tetragonal Ag2CdSiSe4 (space group I-42m, #121) by HLE17 => calculated Eg 1.19 eV
tetragonal lanthanum indium silicide (La2InSi) (space group P4/mmm, #123), on the lattice of La2InGa by r2SCAN meta-GGA => D(E) averaged from about 0.2 eV below to about 0.2 eV above EF 0.797 states/eV per atom, intraband plasma frequency ωp (isotropic average) 3.756 eV, free-carrier plasma energy in the ab plane 3.853 eV, Drude ħω_p (c-axis component) 3.556 eV, orientation-averaged ρλ product 17.27 10⁻¹⁶ Ω m², ρ0λ within the basal plane 16.27 10⁻¹⁶ Ω m²